Compound & Symmetry & Functional & Result \\
\hline
Zr$_4$Co$_2$Zn$_5$ & P2/m & r²SCAN & ħω_p 2.50 eV; RMS Fermi velocity 2.55 ×10⁵ m/s; ρ$_{0λ}$ product 22.1 ×10⁻¹⁶ Ω m²; smallest principal plasma frequency 2.18 eV; largest principal value of ω$_p$ 2.77 eV; resistivity × MFP along the best axis 20.1 ×10⁻¹⁶ Ω m² \\
CuIn$_2$GeO$_6$ & P1 & r²SCAN & average electron effective mass 17.00 m₀ \\
NaLi$_2$IBr$_2$ & Cmc2$_1$ & r2SCAN+rVV10 shifted to the HSE06 gap & threshold energy for direct absorption of 1 per micrometer 5.42 eV; calculated absorption threshold measured from the band-gap energy 0.06 eV; threshold energy for direct absorption of 10 per micrometer 6.10 eV; 589 nm absorption coefficient due to k-conserving transitions 0.00 per μm; ideal solar cell efficiency η (thickness L = 0.5 μm, direct absorption) 0.0 % \\
K$_3$SeF & Pm-3m & r2SCAN+rVV10 & EFG tensor eigenvalue V$_{zz}$ for K -2.56 ×10²¹ V/m²; EFG asymmetry parameter η at the K site 0.00; modulus of the potassium nuclear quadrupole coupling e²Qq/h 3.74 MHz; position of the highest-frequency peak in the potassium NQR spectrum 1.87 MHz; EFG tensor eigenvalue V$_{zz}$ for Se 0.00 ×10²¹ V/m²; EFG tensor eigenvalue V$_{zz}$ for F 0.00 ×10²¹ V/m² \\
CaNi2Al4 & Pnma & r²SCAN & bare Drude plasma energy 4.23 eV; smallest eigenvalue of the unscreened plasma frequency tensor 2.32 eV; lowest plasmon excitation energy 15.48 eV; −Re(ε)/Im(ε) at a wavelength of 633 nm 0.77; opaque-surface solar absorptance α$_{sol}$ 34 %; fraction of daylight transmitted by a 10-nm-thick film 38 % \\
Ni2CoTeO6 & R3 & r2SCAN+U shifted to the HSE06 gap & refractive index n (λ → ∞) 2.06; high-frequency relative permittivity 4.25; RI at 589 nm 2.12; optical birefringence (λ → ∞) 0.010; double refraction for 589 nm light 0.008; constringence 25 \\
CsTlTiCl6 & P312 & r2SCAN+SOC & SOC-induced valence-band spin splitting 33 meV; spin-orbit-induced spin splitting in the conduction band 2 meV \\
La2Mo2Si2C & C2/m & r²SCAN & average Bader charge of La 1.48 e; average Bader charge of Mo 0.34 e; average Bader charge of Si -1.02 e; average Bader charge of C -1.61 e \\
Na$_4$CoO$_3$ & Cc & r2SCAN+U & formation energy from the elements -1.42 eV/atom \\
Ta$_2$Nb$_5$Ni$_6$ & R-3m & r²SCAN & real dielectric function ε$_1$(633 nm) -2.9; imaginary part of the dielectric constant at a wavelength of 633 nm 25 \\
FeNiPt$_2$ & P4/mmm & r²SCAN & ε$_2$ at 0.5 eV excluding the intraband (Drude) term 16; ε$_2$ at 0.75 eV excluding the intraband (Drude) term 29; ε$_2$ at 1 eV excluding the intraband (Drude) term 27; ε$_2$ at 1.25 eV excluding the intraband (Drude) term 38; ε$_2$ at 1.5 eV excluding the intraband (Drude) term 37; ε$_2$ at 2 eV excluding the intraband (Drude) term 32 \\
AcOI & P4/nmm & HSE06 & calculated band gap 4.81 eV \\